Calculated properties

1. SrN3Br in P21/m: PBEsol static dielectric constant 9.0
2. Na2CaCd2Te4 in C2/m: PBEsol (remark: doubtful) static dielectric constant 17.8
3. Mg2CdZnS4 in P-42m: r²SCAN+D3(BJ)-ATM static dielectric constant 7.4
4. RbNa4CuO2Se in P4/mmm: r²SCAN+D3(BJ) static dielectric constant 8.2
5. TiSi4C5 in I-4, (001) in-plane biaxial strain of +2.4%: PBEsol static dielectric constant 14.5
6. Na3TeH in Pm-3m: r²SCAN static dielectric constant 11.2
7. Lu2O2S (lutetium oxysulfide) in P63/mmc: PBEsol static dielectric constant 13.3
8. Sr2AgO2I in R-3m: PBEsol static dielectric constant 7.9